DFT results

r2SCAN+D3(BJ) predicts that Ca2Ti2S5O [Fmm2] (remark: doubtful: it includes the strain energy of another functional's geometry) has a formation energy referenced to the I4/mcm phases of CaTiO$_3$ and CaTiS$_3$ of 55.11 meV/atom.

DFT-PBEsol gives L12 Cu$_3$Pt an electronic DOS in a window of about ±0.2 eV centered on the Fermi energy of 0.494 states/eV per atom.

DFT-HSE06 gives a neutral H interstitial in Cs2LaLuS4 [P-3m1] (32-atom cell, from the pure elements) (remark: doubtful: it includes the strain energy of another functional's geometry) a defect formation enthalpy ΔH$_f$ of 1.88 eV.

DFT-r2SCAN predicts that As$_3$Ba$_2$Ta [Cmcm] has an electronic DOS in a window of about ±0.4 eV centered on the Fermi energy of 0.252 states/eV per atom.